isolated Ta adatom on Cu(110); r²SCAN+rVV10 (remark: the adatom is metastable, as it's lower once it enters or rearranges the surface); distance to the nearest Cu atom (at its lowest site) 2.43 Å; height above the clean surface's outermost atom (at its lowest site) 1.14 Å; Bader charge (at its lowest site) 0.79 e; magnitude of its Hirshfeld spin moment (at its lowest site) 0.96 μB